Calculated properties

aqueous [CrO$_{4}$]²⁻ ion, tetrahedral geometry, singlet state
functional: B3LYP-D4/C-PCM with 12 explicit outer waters
mean distance from chromium to its oxo oxygen atoms: 1.641 angstrom
mean number of solute–H···OH₂ hydrogen bonds to the outer waters: 0.0
average hydrogen-bond number ⟨N$_{HB}$⟩ (donor: outer waters, acceptor: solute): 8.3